Simulation summary

rVV10 gives a Zr-for-Ti substitution (site 1 of 2) in NbTi₂SnS₈ (C2) (1/8 substitution) a substitution energy of -0.67 eV. PET-MAD-S 1.6 (machine-learned potential) gives Pt₄AgCu₅ (P4/mmm) a lowest optical phonon at the zone centre (negative if imaginary) of 42.10 cm⁻¹. SCAN+rVV10 predicts that a neutral Mg antisite on the Ca site in CaMg₂Rh (Pnma) (32-site supercell) has a density of states within about 0.4 eV of the Fermi level of 0.450 states/eV per atom. HISS+SOC gives a (010) slab of BaPt₂GeBi (P2₁/m) (7.0 Å thick film) a theoretical band gap of 0.00 eV. r2SCAN meta-GGA gives InMnF₃ (Ama2) (remark: not the ground state) an energy of formation of -2.37 eV/atom. HSE06 hybrid DFT gives a neutral Cu antisite on the Co site in Nb₂Co₃Cu (R-3m) (24-site supercell) a density of states within about 0.4 eV of the Fermi level of 0.778 states/eV per atom. GGA-PBEsol predicts that an Al-for-Zn substitution (site 3 of 3) in CdZn₅Te₆ (R3) (1/20 substitution) has a theoretical widest gap near the Fermi level of 1.108 eV and a theoretical gap between filled and empty levels of 0.000 eV. r2SCAN+rVV10 gives the (110) surface of Ta4Mn (I4/m) (5.1 Å film) a density of states within about 0.2 eV of the Fermi level of 1.046 states/eV per atom. r2SCAN meta-GGA predicts that Zn substituting for Ni (next to 2 Co, 2 Mn, 6 Ni and 2 Pd) in MnCoPd3Ni3 (P4mm) (1 in 12) (remark: doubtful) has a substitution energy of -0.49 eV. r2SCAN meta-GGA predicts that a (100) slab of TaRuCu₂ (I4/mmm) (5.4 Å thick film) has a work function of 4.58 eV. BEEF-vdW gives a (100) slab of ScBiS₃ (P2₁/m) (6.1 Å thick film) an ionization energy of 6.20 eV. r2SCAN meta-GGA predicts that a neutral As vacancy (8-fold site) in KBe4As3 (P4/mmm) (32-atom cell, from the pure elements) (remark: doubtful) has a defect formation energy of 3.15 eV. r2SCAN+rVV10 gives ZrTiTa2Sn2Te12 (P1) (remark: doubtful: it includes the strain energy of another functional's geometry) an energy of mixing from ZrTaSnTe6 and TiTaSnTe6 in the Cm structure of 2.060 meV/atom. GGA-PBEsol predicts that TaPt2Si3 (Pmc21) has a volume of 15.1 Å³/atom. r2SCAN meta-GGA predicts that a neutral N vacancy (site 1 of 2) in Zr8Ga4CN3 (P-3m1) (48-atom cell) has a mean outward shift of the defect site's first shell of neighbours of 0.076 Å and a largest shift of a host atom of 0.088 Å. r2SCAN meta-GGA gives TiW₃N₄ (Imm2) a lattice constant a of 2.859 Å, a lattice constant b of 11.29 Å, a lattice constant c of 4.951 Å, a density of 13.62 g/cm³, a mean distance to the nearest neighbour of 2.155 Å and a shortest distance between two atoms of 2.149 Å. GGA-PBEsol predicts that In₅GaSb₆ (C2) has a lowest optical phonon at the zone centre (negative if imaginary) of 37.72 cm⁻¹. r2SCAN meta-GGA gives Ta5Nb6Pd (Immm) a theoretical band gap of 0.00 eV. r2SCAN meta-GGA gives a neutral Pt antisite on the Pd site (site 7 of 7) in PtPd₁₄Bi (Amm2) (supercell size: 32 atoms, reference: pure elements) a defect formation energy of 0.04 eV. SevenNet-0 (machine-learned potential) gives the (100) surface of Pd2Cu2InSn (I4mm) (3.8 Å film) a surface energy of 1.05 J/m2. HSE12 gives Pt₂Ag₃ (I4/mmm) a density of states within about 0.2 eV of the Fermi level of 0.276 states/eV per atom. HSE06 hybrid DFT gives a (110) slab of IrRh₂Pt (P4/mmm) (3.8 Å thick film) a theoretical band gap of 0.00 eV. HSE06 hybrid DFT gives a (010) slab of LaTaN₂O (P2₁/m) (3.9 Å thick film) an ionization energy of 4.77 eV. MACE-MPA-0 (machine-learned potential) predicts that an In-for-Sc substitution in BaSc₂S₃ (P-3m1) (1/8 substitution) has a substitution energy of 3.34 eV. GGA-PBEsol predicts that KRb₃Na₂Ir₂Br₁₂ (Cm) (remark: doubtful) has a mean electron mass of 0.92 m_e. SevenNet-l3i5+D3(BJ) (machine-learned potential) predicts that SbScO₃ (R3m) has an elastic constant C44 of 23.47 GPa, a Poisson's ratio (Hill average) of 0.327, a longitudinal speed of sound in a polycrystal of 5.156 km/s, a transverse speed of sound in a polycrystal of 2.616 km/s and an elastic Debye temperature of 356.0 K. r2SCAN meta-GGA predicts that Sr8Sb5Te (I-4) has a lattice constant a of 9.998 Å and a lattice constant c of 10.01 Å. r2SCAN meta-GGA predicts that a Li-for-Ni substitution (next to 4 Cu, 1 Sb and 3 Sn) in Ni₆Cu₃Sn₂Sb (P-3m1) (1/24 substitution) has a density of states within about 0.4 eV of the Fermi level of 0.507 states/eV per atom. HSE06 hybrid DFT predicts that NbMo₄ (Fmmm) (remark: doubtful: it includes the strain energy of another functional's geometry) has an energy of formation of -0.04 eV/atom. r2SCAN meta-GGA gives a (11-20) slab of TiNb₃C₃ (R3m) (6.2 Å thick film) a density of states within about 0.2 eV of the Fermi level of 0.614 states/eV per atom. r2SCAN+SOC predicts that a Cd-for-Zn substitution in Ir₃Zn (I4/mmm) (1/8 substitution) has a density of states within about 0.4 eV of the Fermi level of 0.618 states/eV per atom. HSE12 predicts that the (110) surface of CdZnTe2 (Pmc21) (3.8 Å film) (remark: doubtful: it includes the strain energy of another functional's geometry) has a surface energy of 0.19 J/m2.